formula  space group  case  theory  remark  result
Tl2PbO4  Fd-3m  -  DFT (r2SCAN)  -  volume 16.6 Å³ per atom
SrMg11Pd  C2/m  -  DFT (r2SCAN)  -  average Sr Bader charge 1.26 e; average Pd Bader charge -5.66 e
K3Ag2PbF9  P-3m1  -  DFT (r2SCAN)  -  volume 17.9 Å³ per atom
ZrCrAl5  P4/mmm  -  DFT (r2SCAN)  metallic, and in good metals electrons carry most of the heat  K/G 1.49; speed of longitudinal sound waves 6.98 km s⁻¹; S-wave velocity V_S 4.15 km s⁻¹; Debye sound velocity v_D 4.60 km s⁻¹; Debye temperature θ_D 530 K; κ_min 1.3 W/m·K
CeMgSbN  P4/nmm  -  DFT (r2SCAN)  -  magnitude of C_Q(Sb) 93.8 MHz; frequency of the uppermost Sb NQR line 28.1 MHz; main component V_zz of the EFG tensor at N 0.77 ×10²¹ V/m²; asymmetry parameter of the electric field gradient at N 0.00; magnitude of C_Q(N) 0.382 MHz; frequency of the uppermost N NQR line 0.287 MHz
Zr3Pt2AuZn3  P-62m  -  DFT (r2SCAN)  -  L* 81; CIELAB a* 0.00; CIE b* 5; CIELAB chroma C* 5
Ca2GdMoO6  P2_1/c  Gd-155 Moessbauer spectrometry  DFT (r2SCAN)  -  gadolinium isomer shift δ_IS (rel. to source in SmPd3 matrix) 0.44 mm/s; Mössbauer quadrupole coupling of gadolinium 4.15 mm/s; main component V_zz of the EFG tensor at Gd 9.43 ×10²¹ V/m²; asymmetry parameter of the electric field gradient at Gd 0.98
Ag3TeS  R-3  -  DFT (r2SCAN)  -  S 3p electron count per atom (filled states) 4.5; centroid of the occupied S 3p PDOS (E_F = 0) -3.62 eV
CsRuCl6  R-3m  -  r²SCAN+rVV10  -  magnitude of C_Q(Ru) 9.48 MHz; frequency of the uppermost Ru NQR line 2.84 MHz; main component V_zz of the EFG tensor at Cl 19.1 ×10²¹ V/m²; asymmetry parameter of the electric field gradient at Cl 0.03; magnitude of C_Q(Cl) 37.7 MHz; frequency of the uppermost Cl NQR line 18.8 MHz
RbCuPuTe3  Cmcm  -  r²SCAN+rVV10  -  volume 32.8 Å³ per atom
Sr2Mn(CO3)F5  P2_1/c  -  r²SCAN+U  -  volume 13.4 Å³ per atom
Y2MnSbO7  Imma  -  r²SCAN+U  -  pressure coefficient of the band gap dE_g/dP 7.6 meV/GPa; calculated ∂E_g/∂(ln V) -1.40 eV; calculated hydrostatic deformation potential of the lowest direct gap (dE/d ln V) -1.48 eV; slope of ln(magnetic moment) vs. ln(volume) 0.19; bulk modulus (K) 184 GPa
C14H10ClNO3S  P-1  -  r²SCAN+rVV10  -  N 2p electron count per atom (filled states) 3.2; band center ε_2p − E_VBM of occupied N states -4.85 eV; S 3p electron count per atom (filled states) 1.5; band center ε_3p − E_VBM of occupied S states -7.63 eV; Cl 3p electron count per atom (filled states) 5.1; band center ε_3p − E_VBM of occupied Cl states -2.95 eV
PbAl2Sb2O7  R32  -  DFT (r2SCAN)  -  Sb 5s electron count per atom (filled states) 1.4; band center ε_5s − E_VBM of occupied Sb states -6.18 eV; Sb 5p electron count per atom (filled states) 1.6; band center ε_5p − E_VBM of occupied Sb states -3.48 eV; O 2p electron count per atom (filled states) 5.1; band center ε_2p − E_VBM of occupied O states -2.99 eV
La2YBi3  Immm  -  r²SCAN+rVV10  -  La 5d electron count per atom (filled states) 2.0; La 4f electron count per atom (filled states) 0.2; centroid of the occupied La 4f PDOS (E_F = 0) -1.25 eV; Y 4d electron count per atom (filled states) 1.8; Bi 6s electron count per atom (filled states) 1.6; centroid of the occupied Bi 6s PDOS (E_F = 0) -10.39 eV
La5AsS5  C2/m  -  r²SCAN+rVV10  -  plasma frequency ω_p 3.25 eV; RMS Fermi velocity 5.94 ×10⁵ m/s; resistivity–mean free path product (ρλ) 28.5 ×10⁻¹⁶ Ω m²; lowest free-carrier plasma energy 2.68 eV; Drude plasma energy (maximum over directions) 3.67 eV; electrical resistivity times electron mean free path (ρ·λ) for transport along the best axis 23.1 ×10⁻¹⁶ Ω m²